Calculated properties

Calculations on KF (Fm-3m) with a fit to the RPA's screening (on r2SCAN's bands) yield an inverse screening radius of 1.46 Å⁻¹. Calculations on tetragonal Li₂CuVS₄ (I-4) with a fit to the RPA's screening (on r2SCAN's bands) yield an inverse screening radius of 1.19 Å⁻¹. With a fit to the RPA's screening (on r2SCAN's bands), we obtain for cinnabar (mercury sulfide) an inverse screening radius of 1.27 Å⁻¹. With a fit to the RPA's screening (on r2SCAN's bands), we obtain for Ca(N3)2 (I422) an inverse screening radius of 1.38 Å⁻¹.